Calculated properties

Q: What does r2SCAN give for orthorhombic LiCdPaS4 (Imma, No. 74)?
A: The average Li Bader charge is 0.90 e, the average Cd Bader charge is 1.02 e, the average Pa Bader charge is 2.38 e and the average S Bader charge is -1.07 e.

Task: estimate the r2SCAN+SOC result for Rb3CdH5 (I4/mcm).
Answer: r2SCAN+SOC band gap 3.58 eV

Q: What does r2SCAN give for tetragonal HfMoIr6 (P4/mmm, No. 123)?
A: The (ρλ)_max (worst transport axis) is 13.9 ×10⁻¹⁶ Ω m².

Q: What does r2SCAN give for Nb2PtAu2 (Immm)?
A: The CIELAB lightness is 79, the CIELAB a* is -1, the CIE 1976 b* coordinate is 2 and the C* value in CIELAB color space is 2.